Simulation summary

## rhombohedral ordered LiTa0.5Nb0.5O3 in R3, neutral lithium vacancy defect (Vac_{Li}) (site 1 of 2), 40-atom host supercell
GGA-PBEsol results
mean outward displacement of first-shell atoms from the defect site: 0.103 Å
max. displacement of host atoms: 0.127 Å

## cubic Ge7C in P-43m, neutral native carbon interstitial (C_{i}), 32-atom host supercell
GGA-PBE results
max. displacement of host atoms: 0.661 Å